HfVCl$_{8}$ (space group P2) / PBE+D3(BJ) / E$_{f}$ -1.57 eV per atom
Sr$_{2}$Pb$_{2}$O$_{3}$S (space group Fmm2) / LDA (remark: doubtful: it includes the strain energy of another functional's geometry) / E$_{f}$ -1.87 eV per atom
copper antimony disulphide (space group R$\bar{3}$m) / MS2 (remark: doubtful: it includes the strain energy of another functional's geometry) / E$_{f}$ -0.06 eV per atom; vs lab value: CuSbS2 (Pnma): formation enthalpy -119 kJ/mol (298 K, EMF)
ScFeO$_{3}$ (space group R3m) / vdW-DF-C09 (remark: doubtful: it includes the strain energy of another functional's geometry) / E$_{f}$ -2.31 eV per atom